When an O atom (bonded to 3 In and 1 Ga; 2.91 Å from the defect) at an O vacancy (charge +2; the missing O was bonded to 2 In and 2 Zn; nearest metals In at 2.2 Å, In at 2.4 Å, Zn at 2.7 Å, Zn at 2.9 Å and Zn at 3.1 Å) in amorphous InGaZnO4 (cooled at 270 K/ps) is calculated with r2SCAN (remark: such values missed their lab check; a learned potential made the glass), the nuclear quadrupole coupling constant C_Q of ¹⁷O is -2.95 MHz and the asymmetry parameter of the nuclear quadrupole interaction is 0.66.